Simulation summary

Within TASK, missing O atom near the interface of amorphous SiO2 with amorphous InGaZnO4, atomistic model 2 (1.2 Å deep in a-InGaZnO4, measured from interface 1) (remark: one site in one model; a metastable level in HSE06; the same calculation in HSE06 missed its lab check) is found to have a (+1/0) charge transition level above the VBM of amorphous InGaZnO4 of 1.24 eV.
Within HISS, a-Al2O3/a-InGaZnO4 interface with a nearby oxygen vacancy (at a depth of 5.1 Å in amorphous InGaZnO4 from interface 1, with 2 Ga and 2 Zn nearest neighbors) (remark: one site in one model; one charge is only metastable; includes a wider rearrangement of the stack; not converged with the cell's size; a lower structure may be missing; the same calculation in HSE06 missed its lab check) is found to have a (+2/+1) charge transition level above the VBM of amorphous InGaZnO4 of 4.81 eV.